First-principles data

We ran GGA-PBE on a neutral vacancy on the silicon sublattice (V_Si) in GeSiO4 (Cmmm, no. 65) (pure-element reservoirs, 24-atom supercell) and found that its formation energy is 13.54 eV.
We ran GGA-PBE on PtNi3Si4 (Pm, no. 6) (biaxially strained by -1.2% in the ordered crystal's own (010) plane) and found that its density of states within about 0.4 eV of the Fermi energy is 0.288 states/eV per atom.
When Si5C3 (P-43m) is calculated with r2SCAN+rVV10, the bulk modulus K is 171 GPa.
We ran LDA on a (100)-oriented surface of CaMgH4 (P2_1/m, no. 11) (5.8 Å thin film) and found that its VBM depth below vacuum is 5.35 eV.